orthorhombic Sb2Se3 (Pnma) was studied in DFT (LDA), where its E_f equals -0.21 eV/atom. Experiment gives it a formation enthalpy of -128.7 kJ/mol (298.15 K, weighted average of two determinations, calorimetry).